Computed values

4H-SiC (space group P6₃mc) in which Al replaces 2.08% of the Si atoms (1.0×10²¹ cm⁻³) (periodically repeated neutral dopants, h site coordinated by 4 C, r2SCAN lattice constants of the pristine host, site symmetry 3m, no SOC) was studied in TASK on r2SCAN geometries (remark: the same calculation in HSE06 missed its lab check; another form is close in energy, and other methods may prefer it), where its calculated change in the band gap (undoped host with as many holes in jellium) equals 0.027 eV, its optical effective mass (undoped host with as many holes in jellium) equals 1.02 m_e and its unscreened plasma energy (undoped host with as many holes in jellium) equals 1.16 eV.
Si-substituted InP (F-43m, 3.7% Si occupancy on the P site, 7.3×10²⁰ cm⁻³) (neutral dopants in a periodic supercell, lattice constants fixed at the undoped r2SCAN+rVV10 values, without SOC) was studied in LAK on r2SCAN geometries (remark: the same calculation in HSE06 missed its lab check), where its calculated change in the band gap (undoped host with as many holes in jellium) equals 0.011 eV, its rise of the absorption edge (undoped host with as many holes in jellium) equals 0.358 eV, its optical effective mass (undoped host with as many holes in jellium) equals 0.558 m_e and its unscreened plasma energy (undoped host with as many holes in jellium) equals 1.34 eV.
silicon-doped R3m InGaZnO4 with a dopant concentration of 3.1×10²¹ cm⁻³ (25% of the indium sites) (crystalline, Ga and Zn in distinct layers, ordered neutral dopants, lattice constants fixed at pristine r2SCAN values, SOC neglected) was studied in HSE06 on r2SCAN geometries (remark: this method missed its lab check), where its calculated change in the band gap (undoped host with as many electrons in jellium) equals -0.244 eV, its rise of the absorption edge (undoped host with as many electrons in jellium) equals 1.878 eV, its optical effective mass (undoped host with as many electrons in jellium) equals 0.610 m_e and its unscreened plasma energy (undoped host with as many electrons in jellium) equals 2.63 eV.
Within HSE06 on r2SCAN geometries, hafnium-doped R3m InGaZnO4 with a dopant concentration of 3.1×10²¹ cm⁻³ (25% of the zinc sites) (crystalline, Ga and Zn in distinct layers, ordered neutral dopants, lattice constants fixed at pristine r2SCAN values, SOC neglected) (remark: this method missed its lab check) is found to have a calculated change in the band gap (undoped host with as many electrons in jellium) of -0.433 eV, a rise of the absorption edge (undoped host with as many electrons in jellium) of 2.531 eV, an optical effective mass (undoped host with as many electrons in jellium) of 0.707 m_e and a unscreened plasma energy (undoped host with as many electrons in jellium) of 3.46 eV.